r²SCAN predicts that Li2ZnSnSe2Te2 (C2) has a cell volume per atom of 27.6 Å³ per atom.